crystal & space group & case & functional & lowest unoccupied d level relative to the conduction band minimum from G₀W₀ on top of r²SCAN+U including spin-orbit coupling [eV] \\
\hline
tetragonal TiVO$_4$ & No. 109 & start: r²SCAN+U & spin-polarised G0W0@r²SCAN+U (with r²SCAN+U's spin-orbit coupling added) & 0.00 \\